DFT results

a bilayer of GaSe-type Ga2SSe (Se-Ga-Ga-S from the bottom) on H-MoTe2 midway between AbA BaaB and AbA CbbC stacking (anion positions in capital letters, lowest plane first, strained to remove the lattice mismatch) was studied in rev-vdW-DF2 (remark: not checked against measurements; sensitive to the choice of valence shells), where its energy relative to AbA BaaB stacking equals 22.12 meV per unit cell and its interlayer distance between facing atomic planes equals 3.473 angstrom. an antiparallel bilayer of GaSe-type AlS on H-MoTe2 in AbA AccA stacking (anion positions in capital letters, lowest plane first, strained to remove the lattice mismatch) was studied in rev-vdW-DF2 (remark: not checked against measurements; sensitive to the choice of valence shells), where its energy relative to AbA BaaB stacking equals 67.86 meV per unit cell and its interlayer distance between facing atomic planes equals 3.927 angstrom.